Calculated properties

| Crystal | Case | Theory | Remark | Isotropic hyperfine parameter a for ²⁷Al [MHz] | ²⁷Al dipolar hyperfine coupling b (A_∥ = a_iso + 2b) [MHz] |
|---|---|---|---|---|---|
| α-alumina | point defect Cr_Al, charge -1, spin 2, about C1 symmetry, nucleus: Al with 6 O at 1.85 to 1.99 Å, 3.47 Å from the atom with the most spin | PBEsol on HSE06 geometries | the isotropic part lacks core polarization | 3.94 | 0.58 |
| w-aluminum nitride | O_N-Y_Al associate, charge 0, spin 1/2, about C1 symmetry, nucleus: Al with 4 N at 1.85 to 1.90 Å, 5.37 Å from the atom with the most spin | DFT-HSE06 | this charge is never the stable one; the isotropic part lacks core polarization | 14.2 | 0.73 |